{"compound": "C4H6O6Zn", "space_group": "P21/c", "system": "holes", "method": "r²SCAN + spin-orbit coupling", "highest power factor over relaxation time (300 K) [×10¹⁰ W/(m K² s)]": 28, "highest power factor over relaxation time (600 K) [×10¹⁰ W/(m K² s)]": 31, "highest power factor over relaxation time (900 K) [×10¹⁰ W/(m K² s)]": 30}
{"compound": "orthorhombic Hg2AgPO4", "space_group": "Pbam, No. 55", "method": "DFT (r2SCAN)", "vibrational free energy (50 K) [meV/atom]": 63, "vibrational free energy (100 K) [meV/atom]": 59, "vibrational free energy (200 K) [meV/atom]": 41, "vibrational free energy (298 K) [meV/atom]": 15, "vibrational free energy (600 K) [meV/atom]": -101, "vibrational free energy (1000 K) [meV/atom]": -308}